DFT results

one Ga atom adsorbed on the (111) face of TiN terminated by NH in place of every atom of the next N plane; r2SCAN+rVV10 (remark: an idealized termination); distance to the nearest N atom (at its lowest site): 2.16 Å; height above the clean surface's outermost atom (at its lowest site): 0.43 Å; Bader charge (at its lowest site): 0.63 e; magnitude of its Hirshfeld spin moment (at its lowest site): 0.00 μB